First-principles data

Task: estimate the r²SCAN with HSE06 band edges result for a lanthanum-on-barium substitution (LaBa) in Ba$_2$HfO$_4$ (I4/mmm) (growth conditions most conducive to defect formation) (remark: further charges may be stable).
Answer: ΔH$_f$ (E$_F$ = E$_{VBM}$ + E$_g$/2) -0.89 eV

Q: What does r2SCAN give for Y$_4$ZrSi$_3$ (P$\bar{3}$1m)?
A: The modulus of elasticity is 141 GPa.

Q: What does r2SCAN give for GdWO$_4$Br (P$\bar{1}$) (T = 300 K)?
A: The phonon frequency below which 50% of the heat is carried is 37 cm^-1.

Task: estimate the HSE06 result for arsenic on the indium site (AsIn) in In$_3$AlAs$_4$ (P$\bar{4}$3m).
Answer: (2+/+) CTL above the VBM 0.47 eV, (2+/+) CTL below the CBM 0.56 eV, (+/0) CTL above the VBM 0.83 eV and donor ionization energy (+/0) 0.21 eV

Task: estimate the r²SCAN+rVV10 with HSE06 band edges result for bismuth telluride (0001) [R$\bar{3}$m] deposited on lanthanum oxide (0001) [P$\bar{3}$m1].
Answer: valence band offset of Bi$_2$Te$_3$ with respect to La$_2$O$_3$ 1.05 eV and conduction band offset of Bi$_2$Te$_3$ with respect to La$_2$O$_3$ -4.14 eV

Task: estimate the r²SCAN+rVV10 result for NaNpI$_6$ (R$\bar{3}$).
Answer: energy above the convex hull 103 meV atom⁻¹

Q: What does r²SCAN with HSE06 band edges give for B vacancy in Sr3B6O11F2 (P21) (site 2a at 0.1 0.86 0.94, in the growth that favours it most)?
A: The ΔH$_f$ (E$_F$ = E$_{VBM}$ + E$_g$/2) is 2.02 eV.

Q: What does r2SCAN give for Zr$_2$TiSn (P4/mmm) (remark: With all its spins parallel, the crystal lies 36 meV per spin above this order in r2SCAN, which is far less than in the model. So its spins don't follow the model, and none of these values can be relied on)?
A: The paramagnetic Curie temperature θ$_p$ is -564 K.

Q: What does r²SCAN + spin-orbit coupling give for FeRuIr$_2$ (Pmmm)?
A: The magnetocrystalline anisotropy energy per unit volume is 3.19 MJ/m³ and the magnetic anisotropy energy (MAE) is 1.1 meV per magnetic atom.

Task: estimate the r2SCAN result for LiHSeO$_3$ (P2$_1$2$_1$2$_1$).
Answer: phonon contribution to the Helmholtz free energy (T = 600 K) 2 meV atom⁻¹

Q: What does r²SCAN+U with HSE06's shift give for amorphous 80.2SiO$_2$·19.8La$_2$O$_3$ (remark: a learned potential made the glass)?
A: The computed optical band gap E$_g$ from the Tauc plot is 6.432 eV and the refractive index at a wavelength of 633 nm is 1.704.

Q: What does r²SCAN+rVV10 give for Y$_7$BiP$_5$ (Cmcm)?
A: The V$_{zz}$ at the Bi nucleus is -27.7 ×10²¹ V/m², the EFG asymmetry parameter η at the Bi site is 0.53, the magnitude of the Bi quadrupole coupling constant is 283 MHz and the highest NQR transition frequency for Bi is 46.1 MHz.

Q: What does G0W0@PBE give for jeppeite (K$_2$Ti$_6$O$_{13}$) (geometry optimized with r2SCAN)?
A: The computed minimum direct band gap is 4.62 eV.
In experiments on it, the band gap is 3.5 eV (powder).

Q: What does r²SCAN+rVV10 with HSE06 band edges give for zinc telluride (110) [F$\bar{4}$3m] deposited on thallium bromide (100) [Pm$\bar{3}$m] (remark: this method missed its lab check)?
A: The conduction band offset of ZnTe with respect to TlBr is -0.09 eV.

Q: What does r²SCAN with HSE06 band edges give for Si on V's site in α-Zn2V2O7 (C2/c) (in the growth that favours it most)?
A: The formation energy E$_f$ of the defect with charge +2 for a Fermi level at the top of the valence band is 0.81 eV, the formation energy E$_f$ of the defect with charge 0 for a Fermi level at the top of the valence band is 2.14 eV and the formation energy E$_f$ of the defect with charge -1 for a Fermi level at the top of the valence band is 3.32 eV.

Task: estimate the r2SCAN result for an yttrium–phosphorus defect pair (YGe–PGe) in hexagonal GeO$_2$ (remark: Y_Ge can rearrange into a lower defect).
Answer: E$_{bind}$ ((P$_{Ge}$-Y$_{Ge}$)$^{+}$ formed from P$_{Ge}^{+}$ + Y$_{Ge}^{0}$, positive = bound) 0.82 eV and E$_{bind}$ ((P$_{Ge}$-Y$_{Ge}$)$^{0}$ formed from P$_{Ge}^{+}$ + Y$_{Ge}^{-}$, positive = bound) 1.32 eV

Task: estimate the r²SCAN + spin-orbit coupling result for CrRuZn (I4mm).
Answer: orbital magnetic moment of chromium with spins along c 0.009 Bohr magnetons, orbital magnetic moment of ruthenium with spins along c 0.051 Bohr magnetons, local orbital moment on Cr for spin quantisation along the a axis 0.006 Bohr magnetons and local orbital moment on Ru for spin quantisation along the a axis 0.032 Bohr magnetons

Q: What does GW (G0W0@r²SCAN) give for MgCd4O5 (I-4)?
A: The computed minimum direct band gap is 1.81 eV.

Q: What does r²SCAN+rVV10 give for Zr(0001) on TiSi(110) (FeB structure) (remark: this method failed its lab check)?
A: The angle of contact is 44 deg.

Q: What does r2SCAN give for Ta$_5$Mo$_4$Ir (P4/mmm)?
A: The V$_{zz}$ at the Ir nucleus is -27.7 ×10²¹ V/m², the EFG asymmetry parameter η at the Ir site is 0.00, the magnitude of the Ir quadrupole coupling constant is 546 MHz and the highest NQR transition frequency for Ir is 273 MHz.

Task: estimate the r2SCAN result for Ruddlesden-Popper Sr$_3$Mn$_2$O$_7$.
Answer: antiferromagnetic transition temperature 102 K, magnetic transition temperature (MFA) 225 K, paramagnetic Curie temperature θ$_p$ -321 K, bandwidth of the spin-wave dispersion 38 meV and maximum magnon velocity v$_{max}$ 14 km/s
Experimentally, it has a Néel temperature of 160 K (n=2 Ruddlesden-Popper, neutron powder diffraction).

Task: estimate the DD-RSH-CAM result for Cd on Ba's site in Ba2Cu2Cd2S5 (C2/m).
Answer: (+/0) CTL above the VBM 0.76 eV, donor ionization energy (+/0) 2.01 eV, acceptor ionization energy (0/-) 2.06 eV, (0/-) CTL below the CBM 0.71 eV, (-/2-) CTL above the VBM 2.23 eV and (-/2-) CTL below the CBM 0.54 eV

Q: What does r2SCAN give for NiIr$_2$Sn$_4$ (R$\bar{3}$m)?
A: The V$_{zz}$ at the Ir nucleus is -19.9 ×10²¹ V/m² and the EFG asymmetry parameter η at the Ir site is 0.00.

Q: What does r²SCAN+rVV10 with HSE06 band edges give for iron diselenide (001) [Pnnm] deposited on Zr$_3$GeO$_8$(101) [I$\bar{4}$2m]?
A: The valence band offset of FeSe$_2$ with respect to Zr$_3$GeO$_8$ is 2.24 eV and the conduction band offset of FeSe$_2$ with respect to Zr$_3$GeO$_8$ is -1.92 eV.